Simulation summary

| Crystal | Symmetry | System | Theory | Remark | Result | expt. |
|---|---|---|---|---|---|---|
| ScGaN2 | Pna21, no. 33 | - | r2SCAN | - | magnetic moment 0.00 μB/atom | - |
| TiSn3Sb5 | Pmmm | - | r²SCAN+rVV10 | - | E_f -0.10 eV atom⁻¹ | - |
| ZnTa2O5 | Pmmm | - | r2SCAN | - | ρ 7.39 g/cm3; E_hull (compound itself excluded from the hull) 321 meV per atom; cohesive energy (E_coh) 6.33 eV atom⁻¹; DOS(EF) 0.14 per eV per atom | - |
| Ti2GaSi | I41md | - | r2SCAN | - | mean atomic volume 15.6 Å^3/atom | - |
| TiNbAsSe | Pmc21, no. 26 | (110) facet | PBEsol | - | workfunction 4.44 eV | - |
| Eu2MoO4 | Pbca, no. 61 | - | r²SCAN+U | - | shear modulus G 54 GPa; Young's modulus of elasticity 143 GPa | - |
| LuCu6O8 | Pm-3, no. 200 | - | r²SCAN+U | - | E_f -1.19 eV atom⁻¹ | - |
| Ti3Pd8Zn2Sn3 | Pm-3m, no. 221 | - | PBEsol+DMFT at 600 K with a fixed double counting | - | magnetic-ion character at the poorer band edge in DMFT, set to 0 if gapless or if a wide band determines the gap 0.00 % | - |
| LiBi2OsO6 | R3, no. 146 | - | HSE06 | - | maximum local magnetic moment 1.37 μ_B; magnetization 0.00 T; min(E_non-FM) − EFM -29 meV per magnetic atom | - |
| FeSbO4 | P-421m, no. 113 | - | r²SCAN+U | - | ρ 6.03 g/cm3; E_hull (compound itself excluded from the hull) -81 meV per atom | FeSbO4 (rutile, P42/mnm): density = 6 g/cm³ (powder) |
| SrMnSiO5 | Cmce | - | r²SCAN+U | - | maximum local magnetic moment 2.57 μ_B; magnetization 0.00 T; min(E_non-FM) − EFM -2.7 meV per magnetic atom | - |
| BiTiO3 | P41212, no. 92 | - | r²SCAN+U+rVV10 | - | magnetic moment 0.00 μB/atom | - |
| SrTi3O4 | P-3m1, no. 164 | - | r²SCAN+U | - | magnetic moment 0.00 μB/atom | - |
| B2 VRu | - | (111) facet | r2SCAN | - | surface energy σ 2.79 J/m^2 | - |
| Ir3In3B | P-62m | - | r²SCAN+rVV10 | - | magnetic moment 0.00 μB/atom | - |
| Zr2AlN MAX phase | - | (10-12) facet | r2SCAN | - | surface energy σ 1.94 J/m^2 | - |
| ZnSb2Te4 | Fd-3m | - | HSEsol | - | ρ 6.04 g/cm3; E_hull (compound itself excluded from the hull) 107 meV per atom | - |
| CuMgOF2 | P2/m | - | r2SCAN | - | maximum local magnetic moment 0.60 μ_B; magnetization 0.00 T; min(E_non-FM) − EFM -45 meV per magnetic atom | - |
| YCoB2O6 | P212121, no. 19 | - | r²SCAN+U | - | theoretical bandgap 3.05 eV | - |
| Cu2ZrRuO6 | P21, no. 4 | - | r2SCAN | - | maximum local magnetic moment 1.05 μ_B; magnetization 0.00 T | - |
| BaAlRhO4 | R-3, no. 148 | - | r2SCAN | - | ρ 5.24 g/cm3; E_hull (compound itself excluded from the hull) 110 meV per atom; cohesive energy (E_coh) 5.55 eV atom⁻¹ | - |
| Ca3Al2As4 | C2/m, no. 12 | - | HSE06 | - | theoretical Eg (direct) 1.61 eV | - |
| Ni3Cu3Te | C2/m, no. 12 | - | r2SCAN | the magnetic order is undecided | magnetic moment 0.06 μB/atom | - |
| HgSc2S4 | Fd-3m, no. 227 | - | r2SCAN | - | ρ 4.43 g/cm3; E_hull (compound itself excluded from the hull) -8 meV per atom; cohesive energy (E_coh) 4.55 eV atom⁻¹ | - |